Simulation summary

LDA predicts that InBi (Pmmn) (remark: doubtful) has a total energy with respect to the F-43m structure of -52.25 meV atom⁻¹.